DFT results

V_O + N near the interface of a-SiO2 on a-InGaZnO4 (model 2), 1.7 Å into the amorphous SiO2 from interface 1 by HSE (remark: one site in one model; this method missed its lab check) → isotropic part of the 14N hyperfine tensor at the atom with the largest spin, charge state 0 26.5 MHz
an O vacancy with added N near the interface of amorphous Al2O3 on bixbyite In2O3(001), 2.4 Å into the bixbyite In2O3 from interface 1 by HSE (remark: one site in one model; this method missed its lab check) → isotropic part of the 14N hyperfine tensor at the atom with the largest spin, charge state +3 21.9 MHz
oxygen vacancy with incorporated nitrogen near the interface between amorphous HfO2 and the amorphous In2O3 beneath it, 2.4 Å into the amorphous In2O3 from interface 1 by HSE (remark: one site in one model; this method missed its lab check) → isotropic part of the 14N hyperfine tensor at the atom with the largest spin, charge state 0 21.2 MHz
O vacancy whose neighbors include 2 N in place of 2 O, near the interface of a-Al2O3 on a-InGaZnO4, 2.4 Å into the amorphous InGaZnO4 from interface 1 by HSE (remark: one site in one model; the defect moves or rebonds away from this site; this method missed its lab check) → isotropic part of the 14N hyperfine tensor at the atom with the largest spin, charge state +3 27.3 MHz